Simulation summary

4H-carborundum, boron–magnesium complex (B_C–Mg_Si), 4H polytype, charge -2, spin 1/2, on the quasi-cubic site of C and the quasi-cubic site of Si, about C3v symmetry, nucleus: Mg with 3 C at 2.07 Å and 1 B at 2.21 Å, part of the defect, 2.21 Å from the atom with the most spin by DD-PBE0 on HSE06 geometries (remark: the isotropic part lacks core polarization) => isotropic ²⁵Mg hyperfine coupling a -13.9 MHz, axial ²⁵Mg hyperfine coupling b (A∥ = a + 2b) -4.57 MHz
magnesium monoxide [Fm-3m], boron–sodium complex (B_Mg–Na_Mg), charge +1, spin 1/2, about C1 symmetry, nucleus: Mg with 6 O at 2.02 to 2.12 Å, 2.11 Å from the atom with the most spin by DD-PBE0 on HSE06 geometries (remark: the isotropic part lacks core polarization) => isotropic ²⁵Mg hyperfine coupling a 4.54 MHz, axial ²⁵Mg hyperfine coupling b (A∥ = a + 2b) -0.89 MHz